Computed values

orthorhombic V2WIr5 (space group Pbam, orthorhombic); r2SCAN; unscreened intraband plasma energy: 4.50 eV; minimum unscreened ħω_p over polarizations: 3.85 eV; localized surface plasmon resonance quality factor −ε1/ε2 at 633 nm: 0.11; solar absorptance αs (opaque): 32 %; daylight transmission at 10 nm thickness: 11 %; hyperbolic bandwidth: 0.00 eV